Computed values

formula & symmetry & system & functional & remark & result \\
\hline
cubic MgZn7Se8 & F-43m & B-for-Mg substitution, chemically ordered alloy, elemental reservoirs (Δμ_i = 0 for all species) & rev-vdW-DF2 with HSE06 band edges & not checked against measurements & formation energy with Fermi level in mid gap 3.06 eV; most stable charge with Fermi level in mid gap 1 e \\
hydroxylated hexagonal La2O3(0001), with 10.0 OH per nm² & - & surface O atom (bonded to H and 2 La, and to Al of the adsorbate; donating an H bond to O; 0.1 Å above the adsorbate-free surface's top heavy atom) beside the adsorbed product of the step O-AlMe2* + H2O → O-AlMe(OH)* + CH4 (earlier: AlMe3 monomer binds at O-H and loses Me as CH4), coverage 0.83 per nm² & r2SCAN on r2SCAN+rVV10 geometries & one of several forms of this termination; the surface is metastable, as it has a lower form; the product may have lower forms; a little less sure, as it converged slowly & Bader charge of O (with the core hole, counting its charge) -0.89 e \\
amorphous In-Ga-Zn-O (In:Ga:Zn = 1:3:6) & - & O atom (bonded to 2 Ga and 1 Zn; 3.15 Å from the defect) at an O vacancy holding one H (charge -1; as H on metal; the missing O was bonded to 4 Zn; nearest metals Zn at 1.6 Å, Zn at 1.8 Å, Zn at 1.8 Å, Zn at 2.3 Å and Zn at 3.1 Å) & LAK on r2SCAN geometries & such values missed their lab check; a learned potential made the glass; metals trap two of the electrons, and in HSE06 such forms are almost never as stable as charge +1 & quadrupole coupling C_Q of ¹⁷O 5.58 MHz \\
rearranged configuration of F- and NH-bearing amorphous Si3N4 & - & recoil ejection of Si from the surface, 1.16 nm² slab at 0 K, Si launched along the outward normal from 1.73 Å below the top atom, 4 bonds to substrate N & r2SCAN molecular dynamics & not checked against measurements; it probably has to squeeze past another atom; a learned potential made the glass; from the kinematics of one elastic head-on hit from behind, so not a sputtering threshold & minimum He ion energy to give the threshold recoil 41.1 eV; minimum Ne ion energy to give the threshold recoil 18.5 eV; minimum Ar ion energy to give the threshold recoil 18.5 eV; minimum Kr ion energy to give the threshold recoil 23.9 eV; minimum Xe ion energy to give the threshold recoil 30.9 eV; minimum electron energy to give the threshold recoil 193 keV \\
third transition state in the aqueous cleavage of the Si-N bond of SiCl(OH)2-NHSiH3 (a cluster model of nitride with leftover Cl) by two HF & - & 3 further explicit waters, etchant at 1 mol/L, its parts already together, associative path; at this point: Si-N breaks & ωB97M-V/SMD//B3LYP-D4 & - & Si-N Wiberg bond order (bond to the leaving group) 0.13; intrinsic atomic orbital charge on the central Si 1.80 e; intrinsic atomic orbital charge on the leaving N -1.00 e \\
wurtzite-type ZnO(0001) capacitor with N-terminated HfN(111) electrodes at zero bias & - & 8-cation-layer film, NaCl-type HfN coherently strained to it, single domain, atomically abrupt interfaces, polarization pointing from layer 1 to the last layer & r2SCAN+rVV10 & not checked against measurements; an electrode reconstructed & mean cation Bader charge in cation plane 7 1.27 e; mean cation Bader charge in cation plane 8 1.24 e \\
clean monoclinic HfO2(-111) slab & - & Cl atom (bonded to Mo; 2.4 Å above the adsorbate-free surface's top heavy atom) of intact adsorbed MoOCl4, adsorbate coverage of 0.76 per nm² & PBEsol ΔSCF on r2SCAN+rVV10 geometries & its lab check passed, but had no case like this & core-level Cl 2p3/2 binding energy (from the vacuum level of the adsorbate-free surface, calibrated to one measured line) 204.26 eV \\
(CH3)2NNH2 adsorbed on the (0001) surface of Ru precovered with 3.1 Me-amd per nm² & - & 1.59 nm² cell, Me-amd: N,N'-dimethylacetamidinate & r2SCAN+rVV10//rev-vdW-DF2 & the same calculation in rev-vdW-DF2 missed its lab check on clean surfaces; the clean surface's cell may differ in width & change in adsorption energy from the clean surface (positive if weaker) 1.45 eV \\
Ir(111)-(2×2) with 0.25 ML of O in fcc sites & - & Sn atom (bonded to 4 Cl, and to Ir of the surface) of intact adsorbed SnCl4, adsorbate coverage of 0.98 per nm² & PBEsol ΔSCF on r2SCAN+rVV10 geometries & not checked against measurements; at best metastable, as a reacted form is lower & core-level Sn 3d5/2 binding-energy shift (relative to Sn bonded to 4 Cl in gaseous SnCl4, after adding the adsorbate-free surface's work function) -3.34 eV \\
amorphous HfO2 between Ti3AlC(001) electrodes & - & O atom (bonded to 2 Hf at 1.91 to 1.99 Å with an angle of 122°; 2.2 Å from the defect's centre; 2.3 Å into the amorphous HfO2 from the electrode's outer plane) at a Ti vacancy (in the electrode's outer plane) in a stack & PBEsol ΔSCF on r2SCAN geometries & atoms' shifts narrowly missed their lab check; one small model of the interface; the stack's own moments are left out; the oxide's binding energies are probably too high & core-level O 1s binding energy (from the Fermi level, calibrated to one measured line) 530.88 eV \\
cubic PtAl2 & Fm-3m & vacancy-mediated Ga diffusion, substituting for Al, as a complex with a vacant Al site & RPBE on r2SCAN geometries & not checked against measurements & solute-vacancy binding energy (positive if they attract) 0.08 eV \\
amorphous indium-gallium oxide (1:5 In:Ga) & - & O atom (of a hydroxyl; neighbours Ga at 1.84 Å (which has 4 O), Ga at 1.89 Å (5 O); H at 1.027 Å; 1.03 Å from the defect) at interstitial H (charge +1; as a hydroxyl; nearest metals Ga at 2.3 Å, Ga at 2.5 Å, In at 2.8 Å, Ga at 2.8 Å and In at 3.3 Å), broadening = 1 eV, energy calibrated to expt. ZnO peak & r2SCAN with a full core hole & not checked against measurements; a learned potential made the glass; includes a lasting rearrangement of the glass & peak cross-section of the O K-edge absorption (1st of 2 peaks) 0.74 Mb; peak cross-section of the O K-edge absorption (2nd of 2 peaks) 1.39 Mb \\
fully oxygen-covered TiN(111), with the O adatoms extending the N sublattice and a third of them carrying H & - & C atom (in a molecule with no bond to the surface; bonded to 3 H and O) of intact adsorbed MeOH, adsorbate coverage of 1.08 per nm² & RPBE ΔSCF on r2SCAN+rVV10 geometries & not checked against measurements; an idealized termination; the hole is probably overscreened in this small cell; a charge-transfer final state, so the main line may lie higher & core-level C 1s binding-energy shift (relative to C bonded to 3 H and O in gaseous MeOH, after adding the adsorbate-free surface's work function) -1.78 eV \\
cubic GaAs & F-43m & substitutional Sb on the As site at the As-core 30° Shockley partial, Burgers vector 1/6⟨112⟩, line along ⟨110⟩, glide plane (111), core structure: glide set, with its core atoms paired along the line, one defect per 16.0 Å of line & r²SCAN & - & distance from Sb to its nearest atom (at the core, charge 0) 2.57 Å; Löwdin charge of Sb (at the core, charge 0) 0.33 e; distance of its best site from the core's centre (charge 0) 1.0 Å; excess Voronoi volume of its best site in the clean core (charge 0) 5.3 % \\
Si2N2O (amorphous, surface groups per nm²: 1.7 NH2, 3.4 OH, 3.4 NH) & - & etch step (*NH)2(*O)Si(OH) + HF(g) → (*NH)2SiF(OH) + *OH (HF breaking the Si-O back bond), Si center, neighbors before reaction O (1.62 Å), O (1.66 Å), N (1.70 Å) and N (1.73 Å), scission of the 1.66 Å bond, 1.18 nm² cell & r2SCAN+rVV10 & its edge-sharing tetrahedra may be unusually reactive; one patch of a glass that a learned potential made; one site of one small amorphous model; the product has a lower form; the surface is metastable, as it has a lower form & zero-point correction to the reaction energy (from the separated reactants to the product) 0.07 eV \\
bare Al(111) slab & - & surface Al atom (bonded to 8 Al, and to F of the adsorbate; 0.4 Å above the adsorbate-free surface's top heavy atom) beside reacted NF3 (split into N (on Al) and 3 × F (on Al)), adsorbate coverage of 0.91 per nm² & r2SCAN ΔSCF on r2SCAN+rVV10 geometries & its lab check passed, but had no case like this; other products may be lower & core-level Al 2p3/2 binding energy (from the Fermi level, calibrated to one measured line) 73.18 eV; core-level Al 2p3/2 binding-energy shift (relative to the substrate's own line) 0.53 eV; initial-state part of the Al 2p3/2 shift (relative to the substrate's own line) 0.48 eV; final-state (screening) part of the Al 2p3/2 shift (relative to the substrate's own line) 0.05 eV \\